Calculated properties

According to r2SCAN, C on Hf's site in HfZrO4 in P21 (an ordered alloy) has a distance from the C atom to its nearest neighbour, O (charge -2) of 1.29 Å, a displacement of the C atom from the lattice site (charge -2) of 1.64 Å, a distance from the C atom to its nearest neighbour, O (charge -3) of 1.35 Å, a displacement of the C atom from the lattice site (charge -3) of 1.59 Å, a distance from the C atom to its nearest neighbour, O (charge -4) of 1.37 Å and a displacement of the C atom from the lattice site (charge -4) of 1.63 Å.